Calculated properties

- amorphous InMgZnGaO<sub>x</sub> (In:Mg:Zn:Ga = 34:30:25:11): r2SCAN+rVV10 (remark: a learned potential made the glass; this method failed its lab check; its conductivities tend to be low) Allen-Feldman thermal conductivity (100 K) 0.438 W/(m K), Allen-Feldman thermal conductivity (150 K) 0.589 W/(m K), Allen-Feldman thermal conductivity (200 K) 0.695 W/(m K), Allen-Feldman thermal conductivity (250 K) 0.768 W/(m K), Allen-Feldman thermal conductivity (400 K) 0.877 W/(m K), Allen-Feldman thermal conductivity (500 K) 0.909 W/(m K)
- amorphous SiBC (atomic ratio Si:B:C = 70:13:17, 2.314 g/cc): r2SCAN+rVV10 (remark: a learned potential made the glass; this method failed its lab check; its conductivities tend to be low) Allen-Feldman thermal conductivity (100 K) 0.419 W/(m K), Allen-Feldman thermal conductivity (150 K) 0.578 W/(m K), Allen-Feldman thermal conductivity (200 K) 0.673 W/(m K), Allen-Feldman thermal conductivity (250 K) 0.730 W/(m K), Allen-Feldman thermal conductivity (400 K) 0.807 W/(m K), Allen-Feldman thermal conductivity (500 K) 0.828 W/(m K)
- amorphous HfWO<sub>x</sub> (Hf:W = 72:28): r2SCAN+rVV10 (remark: a learned potential made the glass; this method failed its lab check; its conductivities tend to be low) Allen-Feldman thermal conductivity (100 K) 0.343 W/(m K), Allen-Feldman thermal conductivity (150 K) 0.463 W/(m K), Allen-Feldman thermal conductivity (200 K) 0.554 W/(m K), Allen-Feldman thermal conductivity (250 K) 0.621 W/(m K), Allen-Feldman thermal conductivity (400 K) 0.737 W/(m K), Allen-Feldman thermal conductivity (500 K) 0.774 W/(m K)
- amorphous tantalum lanthanum oxide (La/(Ta+La) = 0.15): r2SCAN+rVV10 (remark: a learned potential made the glass; this method failed its lab check; its conductivities tend to be low) Allen-Feldman thermal conductivity (600 K) 0.756 W/(m K)
- amorphous Nb51Ta17Ti12Te20 oxide: r2SCAN+rVV10 (remark: a learned potential made the glass; this method failed its lab check; its conductivities tend to be low) Allen-Feldman thermal conductivity (100 K) 0.363 W/(m K), Allen-Feldman thermal conductivity (150 K) 0.496 W/(m K), Allen-Feldman thermal conductivity (200 K) 0.590 W/(m K), Allen-Feldman thermal conductivity (250 K) 0.658 W/(m K), Allen-Feldman thermal conductivity (400 K) 0.772 W/(m K), Allen-Feldman thermal conductivity (500 K) 0.809 W/(m K)
- amorphous Ge–Te–Se (25 at.% Ge, 27 at.% Te and 48 at.% Se): r2SCAN+rVV10 (remark: a learned potential made the glass; this method failed its lab check; its conductivities tend to be low) Allen-Feldman thermal conductivity (600 K) 0.122 W/(m K)
- amorphous ZrAlO<sub>x</sub> (Zr:Al = 58:42): r2SCAN+rVV10 (remark: a learned potential made the glass; this method failed its lab check; its conductivities tend to be low) Allen-Feldman thermal conductivity (600 K) 1.26 W/(m K)
- amorphous silicon strontium oxide (Sr/(Si+Sr) = 0.23): r2SCAN+rVV10 (remark: a learned potential made the glass; the cells have voids; this method failed its lab check; its conductivities tend to be low) Allen-Feldman thermal conductivity (600 K) 0.867 W/(m K)
- amorphous hafnium silicon oxide (Si/(Hf+Si) = 0.26): r2SCAN+rVV10 (remark: a learned potential made the glass; this method failed its lab check; its conductivities tend to be low) Allen-Feldman thermal conductivity (100 K) 0.339 W/(m K), Allen-Feldman thermal conductivity (150 K) 0.462 W/(m K), Allen-Feldman thermal conductivity (200 K) 0.556 W/(m K), Allen-Feldman thermal conductivity (250 K) 0.626 W/(m K), Allen-Feldman thermal conductivity (400 K) 0.744 W/(m K), Allen-Feldman thermal conductivity (500 K) 0.783 W/(m K)
- amorphous Ge–Si–Se (35 at.% Ge, 26 at.% Si and 39 at.% Se): r2SCAN+rVV10 (remark: a learned potential made the glass; this method failed its lab check; its conductivities tend to be low) Allen-Feldman thermal conductivity (100 K) 0.190 W/(m K), Allen-Feldman thermal conductivity (150 K) 0.208 W/(m K), Allen-Feldman thermal conductivity (200 K) 0.216 W/(m K), Allen-Feldman thermal conductivity (250 K) 0.221 W/(m K), Allen-Feldman thermal conductivity (400 K) 0.226 W/(m K), Allen-Feldman thermal conductivity (500 K) 0.227 W/(m K)
- amorphous Ge38As23Te39: r2SCAN+rVV10 (remark: a learned potential made the glass; this method failed its lab check; its conductivities tend to be low) Allen-Feldman thermal conductivity (100 K) 0.150 W/(m K), Allen-Feldman thermal conductivity (150 K) 0.158 W/(m K), Allen-Feldman thermal conductivity (200 K) 0.161 W/(m K), Allen-Feldman thermal conductivity (250 K) 0.163 W/(m K), Allen-Feldman thermal conductivity (400 K) 0.165 W/(m K), Allen-Feldman thermal conductivity (500 K) 0.165 W/(m K)
- amorphous SiPKO<sub>x</sub> (Si:P:K = 68:20:12): r2SCAN+rVV10 (remark: a learned potential made the glass; this method failed its lab check; its conductivities tend to be low) Allen-Feldman thermal conductivity (600 K) 0.867 W/(m K)